DFT results

| crystal | system | method | remark | XPS chemical shift of Ni 2p3/2 from the substrate component [eV] |
|---|---|---|---|---|
| bare Pnma-NiSi(010) (shortest cell edge along b) | surface Ni atom (bonded to 4 Si, and to Cl and W of the adsorbate; 0.3 Å above the adsorbate-free surface's top heavy atom) beside intact adsorbed WOCl4, adsorbate coverage of 0.89 per nm² | RPBE ΔSCF on r2SCAN+rVV10 geometries | its lab check passed, but had no case like this; the thin slab distorts; the surface is metastable, as it has a lower form; at best metastable, as a reacted form is lower | -0.70 |